First-principles data

Sc- and Ta-codoped o-Hf₀.₅Zr₀.₅O₂ (Pca2₁), Sc at 12.5% and Ta at 12.5% of the cation sublattice, no applied stress, Hf₁₂Zr₁₂Sc₄Ta₄O₆₄ quasirandom supercell (one configuration), homogeneous reversal via polar-spacer layer interchange by r2SCAN (remark: not checked against measurements; another path to the same state is lower) → barrier height for polarization switching 51.8 meV per formula unit
wurtzite GaN with 16.7% Mg and 8.33% Nb on the cation sublattice, zero stress, single Ga₃₆Mg₈Nb₄N₄₈ SQS, homogeneous polarization switching via the nonpolar h-BN-like phase by r2SCAN (remark: not checked against measurements) → barrier height for polarization switching 326.2 meV per formula unit, end-point energy difference of the switching path (final minus initial) at fixed dopant arrangement 4.8 meV per formula unit, ferroelectric polarization Ps along c, half of the total reversal 2P_s 128.5 μC/cm2
polar orthorhombic (Pca21) Hf0.25Zr0.75O2 with uncompensated vacancies on 1.56% of the O sites, stress-free, one quasi-random Zr24Hf8O63 cell, uniform polarization reversal with the polar and spacer layers swapping roles by r2SCAN+rVV10 (remark: not checked against measurements) → barrier height for polarization switching 50.9 meV per formula unit, end-point energy difference of the switching path (final minus initial) at fixed dopant arrangement 8.5 meV per formula unit, ferroelectric polarization Ps along c, half of the total reversal 2P_s 54.4 μC/cm2
Ca-substituted polar orthorhombic HfO₂ with Ca on 3.12% of cation sites and 1.56% of the O sites vacant to compensate it, (111)-oriented film at 0% epitaxial strain, biaxial, one Hf₃₁CaO₆₃ special quasirandom structure, uniform switching through the Pbcm phase, oxygen ions passing through the cation planes by HSE06 on r2SCAN+rVV10 geometries (remark: not checked against measurements) → barrier height for polarization switching 193.0 meV per formula unit
wurtzite Al₀.₇₅Sc₀.₂₅N with 4.17% Zn on the cation sublattice and 4.17% O on the anion sublattice, fully relaxed, one Al₃₄Sc₁₂Zn₂N₄₆O₂ SQS, lowest unconstrained polarization switching pathway found for 48 f.u. by PBEsol (remark: not checked against measurements) → barrier height for polarization switching 72.6 meV per formula unit
polar orthorhombic (space group No. 29) HfO₂ co-substituted with Y (6.25% of cation sites) and Ti (3.12% of cation sites) plus compensating O-site vacancies (1.56% of O sites), fully relaxed, one Hf₂₉Y₂TiO₆₃ SQS, uniform shift-across (SA) switching path through Pbcm, O passing through the cation planes by r2SCAN (remark: not checked against measurements) → barrier height for polarization switching 165.2 meV per formula unit, end-point energy difference of the switching path (final minus initial) at fixed dopant arrangement 6.3 meV per formula unit, ferroelectric polarization Ps along c, half of the total reversal 2P_s 69.2 μC/cm2
wurtzite AlN alloyed with Gd at 8.33% of the cation sites, uniform switching path through layered-hexagonal, (0001) film, ε_biax = -2%, one quasirandom Al₄₄Gd₄N₄₈ cell by r2SCAN (remark: not checked against measurements) → barrier height for polarization switching 579.5 meV per formula unit, end-point energy difference of the switching path (final minus initial) at fixed dopant arrangement 0.8 meV per formula unit
wurtzite GaN alloyed with B at 8.33% of the cation sites, (0001) film, εxx = εyy = -2%, single SQS cell (Ga₄₄B₄N₄₈), lowest unconstrained switching pathway found, 48 f.u. switched by HSE06 on r2SCAN+rVV10 geometries (remark: not checked against measurements) → barrier height for polarization switching 115.5 meV per formula unit
wurtzite ZnO alloyed with Mg at 50% of the cation sites, (0001) film, εxx = εyy = -3%, single SQS cell (Zn₂₄Mg₂₄O₄₈), lowest unconstrained switching pathway found, 48 f.u. switched by HSE06 on r2SCAN+rVV10 geometries (remark: not checked against measurements) → barrier height for polarization switching 57.5 meV per formula unit
polar o-ZrO₂ with 6.25% of the cations replaced by Ce, (001)-oriented film at 0% epitaxial strain, biaxial, one Zr₃₀Ce₂O₆₄ special quasirandom structure, uniform switching through the t-phase by r2SCAN+rVV10 (remark: not checked against measurements) → barrier height for polarization switching 34.5 meV per formula unit, end-point energy difference of the switching path (final minus initial) at fixed dopant arrangement 2.7 meV per formula unit, ferroelectric polarization Ps along c, half of the total reversal 2P_s 50.9 μC/cm2
polar orthorhombic (space group No. 29) HfO₂ co-substituted with Y (12.5% of cation sites) and Si (6.25% of cation sites) plus compensating O-site vacancies (3.12% of O sites), fully relaxed, one Hf₂₆Y₄Si₂O₆₂ SQS, lowest unconstrained polarization switching pathway found for 32 f.u. by LDA (remark: not checked against measurements; the polar phase is strongly distorted) → barrier height for polarization switching 98.6 meV per formula unit
polar orthorhombic (Pca21) Hf0.5Zr0.5O2 with Ce on 6.25% of the cation sites, (111) film at +1% biaxial strain, one quasi-random Hf15Zr15Ce2O64 cell, uniform polarization reversal with the polar and spacer layers swapping roles by HSE06 on r2SCAN+rVV10 geometries (remark: not checked against measurements; may be too low, as this method's own top may lie elsewhere; another path to the same state is lower) → barrier height for polarization switching 50.1 meV per formula unit
polar o-Hf₀.₅Zr₀.₅O₂ with 6.25% of the cations replaced by Te, unstressed, one Hf₁₅Zr₁₅Te₂O₆₄ SQS, uniform polarization inversion, polar → tetragonal → reversed polar by HSE06 on r2SCAN+rVV10 geometries (remark: not checked against measurements) → barrier height for polarization switching 73.8 meV per formula unit
wurtzite AlN alloyed with Sc at 8.33% of the cation sites, uniform switching path through layered-hexagonal, (0001) film, ε_biax = +3%, one quasirandom Al₄₄Sc₄N₄₈ cell by HSE06 on r2SCAN+rVV10 geometries (remark: not checked against measurements) → barrier height for polarization switching 168.6 meV per formula unit
polar orthorhombic (space group No. 29) Hf₀.₅Zr₀.₅O₂ co-substituted with Gd (6.25% of cation sites) and Ge (3.12% of cation sites) plus compensating O-site vacancies (1.56% of O sites), fully relaxed, one Zr₁₅Hf₁₄Gd₂GeO₆₃ SQS, lowest unconstrained polarization switching pathway found for 32 f.u. by LDA (remark: not checked against measurements) → barrier height for polarization switching 28.3 meV per formula unit
polar orthorhombic (space group No. 29) ZrO₂ co-substituted with Gd (6.25% of cation sites) and Ti (3.12% of cation sites) plus compensating O-site vacancies (1.56% of O sites), unstressed, one Zr₂₉Gd₂TiO₆₃ SQS, uniform polarization inversion, polar → tetragonal → reversed polar by PBEsol (remark: not checked against measurements) → barrier height for polarization switching 19.6 meV per formula unit, end-point energy difference of the switching path (final minus initial) at fixed dopant arrangement 0.5 meV per formula unit, ferroelectric polarization Ps along c, half of the total reversal 2P_s 48.1 μC/cm2